Calculated properties

crystal & space group & system & method & remark & result \\
\hline
*HCOO → *CO2 + *H over W(110) & - & - & harmonic transition-state theory on RPBE//rev-vdW-DF2 & - & log10 of the forward rate constant in s⁻¹ (200 °C) 10.2; log10 of the forward rate constant in s⁻¹ (300 °C) 10.8; log10 of the forward rate constant in s⁻¹ (400 °C) 11.2; log10 of the backward rate constant in s⁻¹ (300 °C, per site at unit coverages) 6.8 \\
amorphous Al2O3 surface at a coverage of 7.2 F atoms per nm² & - & surface Al atom (bonded to 4 O and F, and to O of the adsorbate; 1.7 Å below the adsorbate-free surface's top heavy atom) beside intact adsorbed HCOOH, adsorbed at a surface density of 0.90 × 10¹⁴ per cm² & r2SCAN ΔSCF on r2SCAN+rVV10 geometries & its lab check passed, but had no case like this; one small patch, and a learned potential made the glass; the surface is metastable, as it has a lower form & core-level Al 2p3/2 binding-energy shift (relative to the substrate's own line) 0.77 eV; initial-state part of the Al 2p3/2 shift (relative to the substrate's own line) 0.59 eV; final-state (screening) part of the Al 2p3/2 shift (relative to the substrate's own line) 0.18 eV \\
chlorine–potassium neutral-atom pair in isolation & - & lowest state found, E(AB) − E(A) − E(B) & scalar-relativistic r2SCAN & not checked against measurements & interaction energy (1.6 Å apart) 8.485 eV; interaction energy (1.8 Å apart) 1.959 eV; interaction energy (2 Å apart) -1.606 eV; interaction energy (2.2 Å apart) -3.394 eV \\
ligand exchange [Zn(H2O)6]²⁺ + C6H4O2²⁻ ⇄ [Zn(C6H4O2)(H2O)4]⁰ + 2 H2O in aqueous medium & - & ligand, in any protonation state: catecholate & ωB97M-V/SMD//B3LYP-D4 with no outer waters & this method missed its lab check; the method's mean absolute error on like measurements is 8.1 log units & log10 of the binding constant at 25 °C 24.1; standard Gibbs energy of reaction at 25 °C -137.8 kJ/mol \\
organosilicate glass (SiCOH) with one methyl group to each Si (modelled as Si22C22O33H66) & - & one Xe atom, at one cell's lowest site, centred 1.34 Å from the nearest atom of the undisturbed glass, closest contact Xe to H 3.19 Å & PBE0-D3(BJ) on r2SCAN+rVV10 geometries & not checked against measurements; the glass is a bond-switching model & solution energy (from the free gas, negative if bound) -0.19 eV \\
reaction Rh(acac)(CO)2(g) + AlI3(g) + 1/2 H2(g) → RhAl(s) + CH3CCC(CH3)O(g) + 2 CO(g) + 3/2 I2(g) + H2O(g) & - & acac: acetylacetonate & optB88-vdW//rev-vdW-DF2 & this method missed its lab check, putting depositions too far uphill & electronic reaction energy 3.99 eV; reaction free energy with each gas at 1 bar (200 °C) 1.65 eV; reaction free energy with each gas at 1 bar (300 °C) 1.19 eV; reaction free energy with each gas at 1 bar (400 °C) 0.73 eV \\
gaseous MoOBr & - & - & PBE0-D3(BJ) & - & dipole moment 1.51 D; HOMO energy -6.38 eV; calculated HOMO-LUMO gap 3.29 eV; zero-point energy 8.6 kJ/mol; standard entropy at 298 K 313 J/(mol K) \\
SF4 adsorbed on Ir(111)-(2×2)-O with 0.25 ML O in fcc hollows & - & coverage 0.98 per nm², reacted: split into SOF2 (with O from the surface, on Ir) and 2 × F (on Ir), 2 S-F bonds opened & r2SCAN+rVV10 & not checked against measurements; other products may be lower & reactive adsorption energy from the gas (negative if exothermic) -2.18 eV \\
Pt & Fm-3m & N migration by the interstitial mechanism, path: the lowest for long-range travel & DFT-PBEsol & this method missed its lab check & lowest principal value of the saddle's elastic dipole less the ground state's orientation average (positive if it expands the crystal) -4.8 eV; middle principal value of the saddle's elastic dipole less the ground state's orientation average (positive if it expands the crystal) 4.5 eV; highest principal value of the saddle's elastic dipole less the ground state's orientation average (positive if it expands the crystal) 8.3 eV \\
aqueous [Si(C2H4NO2)(OH)4]⁻ & - & trigonal bipyramidal, singlet, ligand bound by 1 amine N; ligand, in any protonation state: glycinate & B3LYP-D4/C-PCM with no outer waters & - & O-H bond length of the most positive H 0.968 Å; zero-point energy 338.2 kJ/mol; coordination number of Si 5 \\
native copper oxide modeled as Cu2O(100) with 5.6 bridging OH nm⁻² & - & tricarbonyl(trimethylenemethane)ruthenium adsorbed on a full inhibitor layer of butylphosphonic acid (bound by BuPO3H2 + OH* → PC4H10O3* + H2O; 5.6 per nm²), 1.43 nm² of surface per supercell & optB88-vdW//r2SCAN+rVV10 & not checked against measurements & molecular adsorption energy (negative if bound) -0.49 eV \\
TS2 for cleavage of the In–P bond of the InP model cluster In(OH)2(H2O)-PH2 by HBr in water & - & 3 further explicit waters, etchant at 1 mol/L, its parts already together, a path on which the metal first binds the new group; at this point: In-O forms, In-P breaks and H transfer & ωB97M-V/SMD//B3LYP-D4 & - & In-P Wiberg bond order (bond to the leaving group) 0.18; intrinsic atomic orbital charge on the central In 1.37 e; intrinsic atomic orbital charge on the leaving P -0.60 e; In-O Wiberg bond order (forming bond) 0.29 \\
gas-phase dissociative ionization e⁻ + BMe(OMe) → B(OMe)⁺ + CH3 + 2 e⁻ & - & - & PBE0-D3(BJ)//ωB97X-D3(BJ) & not checked against measurements & thermochemical threshold energy at 0 K 11.43 eV \\
one Mo atom on free-standing pristine graphene & - & - & HSE06+rVV10 on r2SCAN+rVV10 geometries & the same calculation in r2SCAN+rVV10 missed its lab check & binding energy (at its deepest site, against the free atom, positive if bound) 0.27 eV; energy relative to the free atom (at the transition state for passing through) 7.46 eV \\
(110) superlattice composed of the perovskites SrTiO3 and BaTiO3 & - & repeat unit of 1 + 1 cation layers, cell fully relaxed in Pm symmetry & DFT-PBEsol & not checked against measurements & calculated band gap 2.1 eV \\
InGaZnO4 with an amorphous structure & - & O atom (bonded to 2 Ga and 1 Zn; 3.67 Å from the defect) at interstitial H (charge -1; as a hydroxyl; nearest metals Zn at 2.3 Å, Ga at 2.3 Å, Ga at 2.5 Å, Ga at 2.6 Å and Zn at 2.9 Å) & DFT-r2SCAN & such values missed their lab check; a learned potential made the glass; it may ionize in a larger cell; metals trap two of the electrons, and in HSE06 such forms are almost never as stable as charge +1 & quadrupole coupling C_Q of ¹⁷O 5.41 MHz; field-gradient asymmetry η 0.48 \\
gaseous HfF(OH)2 & - & name: fluorodihydroxohafnium & ωB97M-V//ωB97X-D3(BJ) & not checked against measurements & vertical ionization energy 7.14 eV; adiabatic ionization energy 6.87 eV; vertical electron affinity 0.54 eV; adiabatic electron affinity 0.68 eV; anion vertical detachment energy 1.19 eV \\
gaseous InMe3(SMe2) & - & name: (dimethyl sulfide)trimethylindium & ωB97M-V//ωB97X-D3(BJ) & not checked against measurements; the ion is at best metastable; a dipole-bound anion wouldn't show in this basis & adiabatic electron affinity (the anion is in loosely held pieces) -0.09 eV \\
bare TiN(100) surface & - & reaction MoCp2H2 → MoH2(C5H5)* + C5H5* (MoCp2H2 = bis(cyclopentadienyl)dihydridomolybdenum) at a full inhibitor layer of bis(dimethylamino)dimethylsilane (bound by SiMe2(NMe2)2 → SiC4H12N* + C2H6N*; 1.1 per nm²), 1.78 nm² of surface per supercell & r2SCAN+rVV10 & not checked against measurements; its electronic state is in doubt & activation barrier (from the adsorbed state) 2.08 eV \\
a-InGaZnO (In:Ga:Zn = 10:1:1) & - & O atom (bonded to 4 In; 3.32 Å from the defect) at interstitial H (charge -1; as H on metal; nearest metals In at 1.7 Å, In at 2.2 Å, Zn at 2.3 Å, Zn at 3.4 Å and In at 3.5 Å) & DFT-r2SCAN & not checked against measurements; a learned potential made the glass; usually not the lowest form at this charge; includes a lasting rearrangement of the glass; without the cell's charged background, about 0.2 eV higher per unit of positive charge; with the core hole its sign may differ & initial-state O 1s binding-energy shift (relative to its element's mean in the defect-free film) 0.21 eV; initial-state O 1s binding-energy shift (relative to the same atom without the defect) 0.03 eV \\
F-43m phase of SiGe with Sn-for-Ge substitution at 6.25% of the Ge positions (doping level 1.5×10²¹ cm⁻³) & - & atomically ordered alloy, neutral dopants on a regular lattice, r2SCAN cell of the dopant-free crystal, SOC off & TASK on r2SCAN geometries & not checked against measurements & band velocity relative to the undoped band's (corrected for the array's band folding, conduction band, at the level that one electron per dopant would reach) 1; spectral weight kept by the unfolded band (conduction band, at the level that one electron per dopant would reach) 98 %; share of the band on Sn (conduction band, at the level that one electron per dopant would reach) 3.5 %; share of the band on the replaced atom before doping (conduction band, at the level that one electron per dopant would reach) 3.2 % \\
amorphous Si2N2O surface model with NH2, OH and NH groups at respective areal densities of 1.7, 3.4 and 3.4 nm⁻² & - & reaction O-H* + MoOCl4 → O-MoCl4(OH)*, 1.18 nm² of surface per supercell & r2SCAN+rVV10 & not checked against measurements; its edge-sharing tetrahedra may be unusually reactive; one patch of a glass that a learned potential made; the product is barely a minimum; the slab has a lower form & reaction energy (from the separated reactants to the adsorbed products) -0.41 eV \\
H2 coadsorbed with acac on Rh(111) (acac preadsorbed at 1.3 nm⁻²) & - & 1.57 nm² cell, acac: acetylacetonate & RPBE//rev-vdW-DF2 & the same calculation in rev-vdW-DF2 missed its lab check on clean surfaces; it may split as it lands; the clean surface's cell may differ in width & change in adsorption energy from the clean surface (positive if weaker) 0.05 eV \\
monoclinic HfO2(010) between TiN(001) electrodes with 3.7 more O per nm² & - & added O atom (bonded to 6 Ti at 2.17 to 2.22 Å; 4.2 Å into the electrode from the electrode's outer plane) at O on N's site (4.2 Å into the electrode from the electrode's outer plane) in a stack & PBEsol ΔSCF on r2SCAN geometries & atoms' shifts narrowly missed their lab check; one small model of the interface; the shift's zero is unsure by a few tenths of an eV; includes this model's interface dipole & core-level O 1s binding-energy shift (relative to the mean line 3 to 5.5 Å from the metal in the monoclinic HfO2(010) without the defect) 0.50 eV; initial-state part of the O 1s shift (relative to the mean line 3 to 5.5 Å from the metal in the monoclinic HfO2(010) without the defect) 1.50 eV; final-state (screening) part of the O 1s shift (relative to the mean line 3 to 5.5 Å from the metal in the monoclinic HfO2(010) without the defect) -1.00 eV \\
Ru(0001)-(2×2) with 0.25 ML of O in hcp sites & - & surface Ru atom (bonded to O and 9 Ru, and to I of the adsorbate; 1.1 Å below the adsorbate-free surface's top heavy atom; one of 3 alike) beside intact adsorbed TiI4, adsorbed at a surface density of 0.99 × 10¹⁴ per cm² & r2SCAN+rVV10 & partly dissociated, with a bond stretched by over 18%; at best metastable, as a reacted form is lower; a bond of the surface opens & bond length Ru-O 2.02 Å; shortest bond length Ru-Ru 2.59 Å; longest bond length Ru-Ru 2.81 Å; bond length Ru-I (to the adsorbate) 2.74 Å \\
gas-phase reaction SbMe2(NEt2) → SbMe2 + NEt2 & - & - & PBE0-D3(BJ) & - & Sb-N distance to the leaving ligand in the reactant 2.028 Å; total Wiberg-Mayer bond order to the leaving ligand 0.86; relaxed force constant of the bond that breaks 244 N/m; Bader charge on the leaving ligand in the reactant -0.54 e; electronic dissociation energy to unrelaxed fragments 232 kJ/mol \\
Si(100)-(2×1), with one NH2 and one H on each dimer, and every NH2 on the same side of the row & - & band of the bend of NH bonded to Mo and Si (the lower in wavenumber of 2 such; one mode per cell) at the reacting site after the step N-H* + MoO2Cl2 → N-MoO2Cl* + HCl, 1.2 nm² cell & r2SCAN+rVV10 & the product may have lower forms & harmonic wavenumber 729 cm-1; harmonic wavenumber with D in place of H 540 cm-1 \\
La substituting for Al in a stack of amorphous Al2O3 sandwiched between TiN(001) electrodes & - & interface 1, 3.0 Å from the electrode's outermost plane, site with 4 O neighbours, 8.6×10¹³ per cm² & LAK & one site in one model; includes a wider rearrangement of the stack; only its sign was checked against measurements & shift of the electron barrier (positive if the effective work function rises) 0.12 eV \\
splitting of BH2OH* into co-products BH2* and OH* on the (321) face of molybdenum & - & - & rev-vdW-DF2 & - & B-O distance in the transition state (breaking bond) 2.05 Å; magnitude of the transition state's imaginary frequency (rigid slab) 330 cm-1; net Bader charge on the adsorbate in the transition state -1.04 e; zero-point correction to the forward barrier -0.06 eV \\
non-crystalline HfO2 layer over a non-crystalline In2O3 underlayer & - & O atom (bonded to 4 Hf at 2.13 to 2.28 Å; 4.8 Å into the amorphous HfO2 from the interface) in a stack & HSE06 ΔSCF & atoms' shifts narrowly missed their lab check; one small model of the interface; includes this model's interface dipole & core-level O 1s binding-energy shift (relative to the mean line inside the amorphous In2O3) -0.05 eV \\
Zr3Al & Pm-3m & Zr antisite on the Al site (Zr_Al) & RPBE + defect scattering theory & not checked against measurements & residual resistivity in the dilute limit 12.8 μΩ cm per at.% \\
substrate-free ZrO2 film with a thickness of 8 cation layers, cut parallel to the (101) plane of the polar Pca21 crystal & - & bulk polarization along c, 1×2 supercell, F⁻ bound to the positive termination and F in place of O on the negative one, 1 of each per 74 Å² cell & r2SCAN+rVV10 & not checked against measurements; includes the effect of the field from its faces' net charge & excess energy per surface area (mean of both faces, relative to the crystal and free HF and H2O at 0 K) 1.612 J/m²; energy relative to the bulk monoclinic (P21/c) phase and free HF and H2O at 0 K 501.1 meV per cation; energy change from the bare film (per pair of charges put on the faces, taking up HF and giving off H2O, negative if favorable) -4.918 eV \\